Computed values

When the (100) surface plane of tetragonal Co2 Ir1 Pt1 [#129] (7.4 Å thick) is calculated with MS-PBEl (remark: doubtful: it includes the strain energy of another functional's geometry), the surface energy is 2.35 J m⁻².
When the (010) surface plane of monoclinic Ca1 Rb2 Se4 Zn2 [#12] (4.1 Å thick) is calculated with r2SCAN+rVV10, the surface energy is 0.44 J m⁻².
We ran DFT (PBEsol) on the (100) surface of PbSnS2 [Pmmn] (4.1 Å film) and found that its surface energy is 0.21 J m⁻².
We ran DFT (PBEsol) on the (001) surface plane of cubic hafnium dodecaboride [#225] (11.0 Å thick) and found that its surface energy is 3.94 J m⁻².
When the (100) surface plane of orthorhombic Au2 Zn3 [#43] (4.6 Å thick) is calculated with r2SCAN meta-GGA, the surface energy is 0.73 J m⁻².
When the (100) surface plane of tetragonal Ag1 Au1 Sc1 [#129] (5.3 Å thick) is calculated with PET-OMat-S (machine-learned potential), the surface energy is 1.41 J m⁻².
When the (100) surface of Pt5Zn2Al [Pbam] (5.4 Å film) is calculated with HSE06 hybrid DFT (remark: doubtful: it includes the strain energy of another functional's geometry), the surface energy is 1.90 J m⁻².
We ran r2SCAN meta-GGA on the (110) surface plane of tetragonal Mg1 Ni1 Sc1 [#123] (9.0 Å thick) and found that its surface energy is 1.22 J m⁻².